Computed values

InN6Sc2Y3 [P-3m1], neutral vacant Y site (VY) (site 1 of 2), 48-atom cell, from the pure elements; r²SCAN+D3(BJ)-ATM; energy of formation 9.60 eV
NOTi6 [R-3], C at the O position (CO), 1 in 4; HISS; mean density of states in a window of roughly ±0.4 eV centred on EF 0.372 states/eV per atom
(001)-oriented AlBTa surface [Cmcm], 4.6 Å film; HSE06 (remark: doubtful: it includes the strain energy of another functional's geometry); specific surface energy 2.67 J/m^2
Ca2PdPt [Fm-3m]; PBEsol; volume 20.4 A^3/atom
PRhSe [P213]; r²SCAN; median energy of optical excitations 3.361 eV
As5Ga2In6P3 [P1], neutral Ga-on-P antisite defect (GaP) (next to 2 Ga and 2 In), 32-atom cell; r²SCAN+D4 (remark: doubtful: the moment doesn't fit the electron count, so bands are partly filled on this k-mesh); calculated widest gap in the density of states around EF 0.306 eV; calculated HOMO-LUMO energy gap ΔEHL 0.000 eV
(10-10)-oriented AgAu5 surface [P-62m], 17.2 Å film; TM; workfunction 4.94 eV
PtRu2Ta [P4/mmm]; r²SCAN+SOC; mean density of states in a window of roughly ±0.4 eV centred on EF 0.720 states/eV per atom
AgAu3Ga4Y2 [P-4m2], neutral vacant Au site (VAu) (5-fold site), 30-atom cell; HSE06; mean density of states in a window of roughly ±0.4 eV centred on EF 0.406 states/eV per atom
F6FrPt [R-3m], Co at the Pt position (CoPt), 1 in 4; PBEsol; mean density of states in a window of roughly ±0.4 eV centred on EF 0.690 states/eV per atom; spin polarization near EF -46.64 %; net spin magnetic moment per cell 4.999 μ_B; largest atomic spin magnetic moment 1.289 μ_B
Y2Ni4GeSb3 [C222]; PBEsol; mean density of states in a window of roughly ±0.4 eV centred on EF 0.460 states/eV per atom
TiSi [Cmmm], neutral Si vacancy, 32-atom cell, Ti-rich; r²SCAN; energy of formation 0.80 eV
La3NdTe4Cl4 [I4mm]; PBEsol; ρ_calc 6.179 g/cm3; average nearest-neighbor distance 3.062 Å; length of lattice vector a 6.309 Å; c-axis lattice parameter 16.38 Å; average distance from Nd to its 9 nearest neighbors 3.152 Å; average distance from La to its 9 nearest neighbors 3.155 Å
ScNi2Ge2 [I4/mmm], (100) surface, 7.7 Å film; HSE06 (remark: doubtful: it includes the strain energy of another functional's geometry); specific surface energy 1.65 J/m^2
Au3CuLa2 [Pmm2], neutral La-on-Au antisite defect (LaAu) (next to 3 Au), 24-atom cell, from the pure elements; vdW-DF3-opt1 (remark: doubtful: it includes the strain energy of another functional's geometry); energy of formation 1.62 eV
(010)-oriented ClGdO3Se surface [Pnma], 3.5 Å film; BEEF-vdW (remark: doubtful: it includes the strain energy of another functional's geometry); specific surface energy 0.44 J/m^2
W2V2S7Se [P3m1]; r²SCAN+D3(BJ); mean density of states in a window of roughly ±0.4 eV centred on EF 0.153 states/eV per atom; spin polarization near EF -38.38 %; largest atomic spin magnetic moment 1.054 μ_B
SeTeTlY [P-6m2], neutral vacant Se site (VSe), 32-atom cell; evGW0@r²SCAN (remark: doubtful); calculated widest gap in the density of states around EF 0.935 eV
RhTiZn [P-3m1]; r²SCAN; E_f -0.64 eV per atom
(110)-oriented CrTiV2 surface [P4/mmm], 4.1 Å film; HSE06; mean density of states in a window of roughly ±0.2 eV centred on EF 0.773 states/eV per atom
CdTe (cadmium telluride) [Pbca], (010) slab, 9.2 Å film; PBEsol; ionisation energy 5.43 eV [measured: CdTe (F-43m): ionisation energy = 5.7 eV]
NiB (nickel monoboride) [C2/c], neutral B-on-Ni antisite defect (BNi), 32-atom cell; r²SCAN; mean density of states in a window of roughly ±0.4 eV centred on EF 0.338 states/eV per atom
CuMn4Ti5 [P4/mmm]; PBEsol (remark: without LO-TO splitting); ω_max(Γ) 324 cm-1
(110)-oriented IrMgScZr surface [F-43m], 14.1 Å film; r²SCAN; average nearest-neighbor distance 2.704 Å; slab thickness d between the centres of the outermost atoms 14.84 Å; shortest interatomic distance 2.596 Å
tetragonal silver gallium sulfide, B at the Ga position (BGa), 12.5% B; DD-PBE0; calculated widest gap in the density of states around EF 2.392 eV; calculated HOMO-LUMO energy gap ΔEHL 2.392 eV [measured: undoped AgGaS2 (I-42d): band gap = 2.73 eV (direct)]
Pt4Si4Ti3 [C2/m], Sn at the Si position (SnSi) (next to 6 Pt and 3 Ti), 1 in 12; PBEsol; mean density of states in a window of roughly ±0.4 eV centred on EF 0.578 states/eV per atom
C2SeSnTi4 [P-6m2], neutral Se-on-Ti antisite defect (SeTi) (site 1 of 2), 32-atom cell; PBEsol; mean density of states in a window of roughly ±0.4 eV centred on EF 0.442 states/eV per atom
Ag2AuS4V [I-42m], neutral vacant Au site (Va_Au), 32-atom cell; PBEsol; mean density of states in a window of roughly ±0.4 eV centred on EF 0.334 states/eV per atom
Pb4SnTe5 [Immm], neutral Cu at an interstitial site (Cu_i), 30-atom cell, from the pure elements; r²SCAN+SOC (remark: doubtful: it includes the strain energy of another functional's geometry); energy of formation 0.95 eV
IrB (iridium monoboride) [Pnma], (100) slab, 11.5 Å film; PBEsol; workfunction 4.72 eV
(110)-oriented AgGa5Mg4 surface [P4/mmm], 6.3 Å film; vdW-DF2; workfunction 4.17 eV
As2CaLaPd2 [P-3m1]; PET-OMat-S (machine-learned potential); frequency of the lowest Γ-point optical mode (negative values denote imaginary frequencies) 64.64 cm-1